Calculated properties

Ti5C2N3 (R-3m) by MACE-MPA-0 (machine-learned potential) (remark: without LO-TO splitting) → maximum zone-center phonon frequency (no LO-TO splitting) 690 cm⁻¹